Computed values

compound & system & theory & remark & quadrupole coupling C_Q of ¹⁷O [MHz] & field-gradient asymmetry η \\
\hline
low-density amorphous structure of InGaZnO$_4$ at 5.24 grams per cubic centimetre & O atom (bonded to 2 Ga and 1 Zn; 3.30 Å from the defect) at interstitial H (charge -1; as H on metal; nearest metals Zn at 1.6 Å, In at 2.0 Å, Ga at 2.9 Å, Ga at 3.1 Å and In at 3.3 Å) & r2SCAN & such values missed their lab check; a learned potential made the glass; usually not the lowest form at this charge & 5.71 & 0.34 \\